antifluorite sodium monosulfide in Fm-3m was studied in r2SCAN+rVV10, where its incompressibility equals 32 GPa. Measurements on it find a bulk modulus of 49.4 GPa (antifluorite).